DFT results

## AlB5Sb6 (P3m1)
DFT (PBEsol) results
bulk modulus B: 87 GPa